Calculated properties

compound	system	method	remark	result
RuAl(100) slab with one Ta atom substituted at the Ru site 1.3 Å below its Al-terminated surface	-	BEEF-vdW on rescaled rev-vdW-DF2 geometries	the same calculation in rev-vdW-DF2 missed its lab check on pure metals	formation energy of substitutional Ta on the Ru site (referenced to the elemental solids) 1.58 eV; impurity segregation energy, E(this site) − E(same site type 4.3 Å deep) 1.08 eV
a-SiO2 (4.1 OH/nm²)	reaction O-H* + Ru(EtCp)(dmpd) → O-Ru(EtCp)* + Hdmpd (Ru(EtCp)(dmpd) = (2,4-dimethylpentadienyl)(ethylcyclopentadienyl)ruthenium) at a full inhibitor layer of trimethoxy(propyl)silane (bound by Si(nPr)(OMe)3 + H* → SiC5H13O2* + CH4O; 2.8 per nm²), 1.45 nm² cell	optB88-vdW//r2SCAN+rVV10	not checked against measurements; from a constrained structure, not a true saddle; one patch of a glass that a learned potential made; the slab has a lower form	transition-state energy relative to the separated reactants 3.16 eV; surface reaction barrier starting from the adsorbed state 4.04 eV; ΔE_TS = E_TS(with inhibitor) − E_TS(without inhibitor), best site on each surface 3.99 eV
cyclo[CCHCHCHCHCH] surface species on molybdenum (111)	-	rev-vdW-DF2	-	d(C_ads–Mo_surf), shortest 2.13 Å; longest C–C bond in the adsorbed species 1.51 Å
Cu(111) (clean surface)	reaction SiMe3(NEt2) → C7H18NSi* + H* (by C-H scission; SiMe3(NEt2) = (diethylamino)trimethylsilane), 0.88 nm² cell, gas at 10 Pa	transition-state theory on r2SCAN+rVV10	this method missed its lab check on sticking probabilities	Arrhenius activation energy E_a with the adsorbed state as initial state, T = 250 °C 0.54 eV; log10 of the attempt frequency for reaction from the adsorbed state in s⁻¹ at 250 °C 12.7; log10 k_fwd (k_fwd in s⁻¹, adsorbed reactant) at 250 °C 7.5; log10 of the reverse rate constant in s⁻¹ at 250 °C 12.4; log10 of the reactive sticking coefficient at 250 °C -2.0
amorphous In-Ga-Zn oxide (In:Ga:Zn = 10:1:1)	O atom (neighbours In at 2.13 Å (which has 5 O), In at 2.16 Å (5 O), In at 2.28 Å (6 O), In at 2.42 Å (5 O); 2.72 Å from the defect) at an O vacancy (charge 0; the missing O was bonded to 4 In; nearest metals In at 1.9 Å, In at 2.1 Å, In at 2.3 Å, In at 2.3 Å and In at 3.4 Å)	LAK with a full core hole on r2SCAN geometries	such values missed their lab check; a learned potential made the glass	change in oxygen K-edge X-ray absorption onset energy from that of the same atom without the defect -0.37 eV; O K-edge absorption centroid shift relative to the same atom without the defect 0.10 eV
regular O atom near the interface of amorphous Al2O3 on ZnO(11-20)	5.3 Å into the amorphous Al2O3 from interface 1, total charge +1, reaction: O-H → H on another O, sought towards the channel's middle	r2SCAN + transition-state theory with a kT/h prefactor	one path at one site in one model; may include a change elsewhere in the stack; not checked against measurements	log10 of the ZPE-corrected forward rate constant in s⁻¹ at 125 °C 0.6; log10 of the ZPE-corrected forward rate constant in s⁻¹ at 400 °C 5.9; log10 of the reverse-reaction rate per second with zero-point vibrational energy correction, 125 °C 1.9; log10 of the reverse-reaction rate per second with zero-point vibrational energy correction, 400 °C 6.6
a-InGaZnO (In:Ga:Zn = 4:2:3)	O atom (neighbours Zn at 1.99 Å (which has 4 O), In at 2.06 Å (4 O), In at 2.18 Å (6 O), In at 2.18 Å (6 O); 3.22 Å from the defect) at an O vacancy (charge +1; the missing O was bonded to 3 In and 1 Zn; nearest metals Zn at 2.0 Å, In at 2.1 Å, In at 2.6 Å, In at 3.1 Å and Zn at 3.6 Å)	DFT (r2SCAN)	not checked against measurements; a learned potential made the glass; it may ionize in a larger cell; this form is never the stable one in HSE06	one-third of the trace of the ¹⁷O hyperfine tensor -37.3 MHz; smallest-magnitude principal component of the oxygen-17 hyperfine interaction -30.3 MHz; oxygen-17 principal hyperfine parameter A of intermediate magnitude -30.6 MHz; ¹⁷O hyperfine principal value (largest in magnitude) -50.8 MHz
the aqueous cleavage of the Si-O bond of Si(OH)F2-OSiH3 (a cluster model of SiO2) by water (helped by H2PO4⁻)	3 further explicit waters, etchant at 1 mol/L, associative path	B3LYP-D4/C-PCM	this method missed its lab check	free-energy increase ΔG at 25 °C between the two states identified by ωB97M-V as setting the barrier 32.5 kJ/mol
hydroxylated α-Al2O3(0001) with a bridging OH density of 15.3 nm⁻²	band of the bend of OH bonded to two Al (the higher in wavenumber of 2 such; 21 modes per cell), 1.4 nm² cell	r2SCAN+rVV10	such values missed their lab check in r2SCAN+rVV10	intensity-weighted harmonic frequency ΣI_iω_i/ΣI_i 928 1/cm; harmonic wavenumber ν̃ of the deuterated analogue (D instead of H) 705 1/cm
near-interface C dangling bond with three Si back-bonds at SiO2 on both polar faces of 4H-SiC, in model 2	0.8 Å into the 4H-SiC from interface 2, the C face, (000-1), of 4H-SiC against SiO2, total charge 0, reaction: C• + H2 → C-H + H	RPBE	one path at one site in one model; the same calculation in HSE06 missed its lab check	forward activation energy 0.99 eV; activation energy of the reverse reaction 0.75 eV; reaction energy 0.24 eV
layered hexagonal (held flat) GaN with Ca on 16.7% of the cation sites and Ta on 8.33% of the cation sites	stress-free, one quasi-random Ga36Ca8Ta4N48 cell	r2SCAN+rVV10	-	cell volume normalised by the number of cation sites 24.01 Å³; axial ratio c/a 1.334
amorphous InGaZnO4 (cooled at 270 K/ps)	O atom (bonded to 1 In, 1 Ga and 2 Zn; 3.06 Å from the defect) at an O vacancy holding one H (charge +1; as H on metal; the missing O was bonded to 1 In and 2 Zn; nearest metals Zn at 1.8 Å, In at 2.2 Å, Zn at 2.3 Å, In at 2.8 Å and Ga at 3.1 Å)	DFT (r2SCAN)	such values missed their lab check; a learned potential made the glass; includes a lasting rearrangement of the glass	¹⁷O quadrupole coupling constant (C_Q) 2.12 MHz; quadrupolar asymmetry 0.69